A Zn atom (bonded to 5 O; to 4 O without the defect; 2.99 Å from the defect) at an O vacancy with one H 4.2 Å away (charge -1; as H on metal; the missing O was bonded to 2 In and 2 Zn; the metals nearest to the vacant site are In at 1.6 Å, Zn at 2.0 Å, Zn at 2.5 Å, In at 3.1 Å and Zn at 3.3 Å) in a-InZnO (In:Zn = 1:2) was studied in r2SCAN meta-GGA (remark: not checked against measurements; a learned potential made the glass; it may ionize in a larger cell; metals trap two of the electrons, and in HSE06 such forms are almost never as stable as charge +1; without the cell's charged background, about 0.2 eV higher per unit of positive charge; with the core hole its sign may differ), where its initial-state contribution to the Zn 1s binding energy shift from the average over Zn atoms in the defect-free film equals -0.50 eV and its initial-state contribution to the Zn 1s binding energy shift, referenced to the same atom with no defect present equals -0.51 eV. The band of the O-H stretch of hydrogen-bonded OH bonded to three Al (the lower in wavenumber of 2 such; one mode per cell) at the reacting site after the step O-H* + HfCl4 → O-HfCl3* + HCl on hydroxylated α-Al₂O₃(11̄02) slab bearing 4.1 terminal and 4.1 bridged OH per square nanometer of surface (A_cell = 1.2 nm²) was studied in DFT (PBEsol) (remark: the product may have lower forms), where its average length of the stretching bonds equals 1.075 Å.